| crystal | space group | functional | remark | result |
|---|---|---|---|---|
| PbSe₃ | P2₁/m, No. 11 | HSE06 | - | computed band gap E_g 0.89 eV |
| tetragonal thallium monosulfide(110) | I4/mcm, No. 140 | r²SCAN+rVV10 | may be polar | surface energy 0.69 J/m2 |
| Ga₂Mg₂Se₅ | P-3m1, No. 164 | r²SCAN+rVV10 | - | shear modulus μ 23 GPa; Young's modulus 57 GPa |
| In₁₇Tl₂ | R-3m, No. 166 | r²SCAN, with independent particles | - | film extinction coefficient at 248 nm 2.32; thin-film refractive index (n) at λ = 248 nm 0.35 |
| CuTi₂O₁₀P₂ | P2₁/c, No. 14 | r²SCAN+U | the magnetic order is undecided | net spin moment 0.00 μB/atom |
| perovskite strontium cerate(001) | - | PBEsol | - | surface energy 0.91 J/m2 |
| SrMgCrP₂O₈ | P-1, No. 2 | r²SCAN+U | - | maximum magnetic moment on an individual atom 3.04 μ_B; saturation magnetization 0.00 T; lowest energy among non-FM spin configurations, referenced to FM -50 meV per magnetic atom |
| GaGeO₃ | P-31m, No. 162 | HSE06 with spin-orbit coupling where it matters, over all directions | - | effective mass of electrons 0.30 mₑ |